DFT results

r2SCAN meta-GGA run on MgZn2O3 (magnesium zinc oxide) in P-3m1, neutral H interstitial, vs. pure elements, 48 atoms/cell (remark: doubtful) finished: formation energy = 2.6 eV